Computed values

Calculations on Ba3In3Sn8 (space group Immm) with r²SCAN yield a barium 5d density of states at the Fermi energy per eV per barium atom of 0.31, an indium 5s density of states at the Fermi energy per eV per indium atom of 0.11, an indium 5p density of states at the Fermi energy per eV per indium atom of 0.22, a tin 5s density of states at the Fermi energy per eV per tin atom of 0.068 and a tin 5p density of states at the Fermi energy per eV per tin atom of 0.31. With r²SCAN, we obtain for V6Mn5Ga (space group Immm) a mean Bader charge on vanadium atoms of 0.62 e, a mean Bader charge on manganese atoms of -0.56 e and a mean Bader charge on gallium atoms of -0.88 e.